When an O atom (bonded to 2 In and 1 Ga at 1.85 to 2.10 Å) in amorphous InGaZnO4 of low density (5.24 g/cm³) (defect-free, quenched sample 8) is calculated with HSE06 on r2SCAN geometries (remark: such values missed their lab check; a learned potential made the glass), the nuclear quadrupole coupling constant C_Q of ¹⁷O is 5.32 MHz.